{"formula": "gaseous SOCl", "case": "name: chlorooxosulfur", "xc": "binary-encounter-Bethe (BEB) theory on G0W0 levels//ωB97X-D3(BJ)", "remark": "not checked against measurements", "Maxwellian electron-impact ionization rate coefficient at Te = 2 eV [m³/s]": 1.3e-16, "Maxwellian electron-impact ionization rate coefficient at Te = 3 eV [m³/s]": 1.2e-15, "Maxwellian electron-impact ionization rate coefficient at Te = 5 eV [m³/s]": 9e-15, "Maxwellian electron-impact ionization rate coefficient at Te = 10 eV [m³/s]": 5.1e-14}
{"formula": "organosilicate glass (SiCOH) with 25% of the bridging O atoms replaced by CH2 (Si32C16O48H32 supercell)", "case": "reaction Si-C + HBr → Si-Br + H-C of one molecule with one Si-C bond, one site picked for a low-lying product, d(Si–C) = 1.87 Å, attacked Si bound to 2 O + 2 C, leaving C to 2 H + 2 Si, ∠Si–C–X = 103°, 114°, 116°", "xc": "r²SCAN+rVV10", "remark": "not checked against measurements; the glass is a bond-switching model", "energy of the molecular precursor state relative to the gas-phase molecule plus the empty glass [eV]": -0.40}
{"formula": "gaseous InH2(NMe3)", "case": "name: dihydrido(trimethylamine)indium", "xc": "binary-encounter-Bethe (BEB) theory on Hartree-Fock orbitals with an ωB97M-V threshold", "remark": "this method missed its lab check", "maximum total EI cross section [Å²]": 15.3}
{"formula": "O vacancy with added NH near the interface of amorphous La2O3 on amorphous SiO2", "case": "0.5 Å into the a-La2O3 from interface 1", "xc": "DFT-r2SCAN", "remark": "one site in one model; a nearby site is lower; a lower state of another sort isn't counted; a lower structure may be missing; the passivant doesn't stay bonded at the defect; its depth differs with its charge; not checked against measurements", "energy released on binding a free NH radical (positive if bound), charge +2 throughout [eV]": 5.77}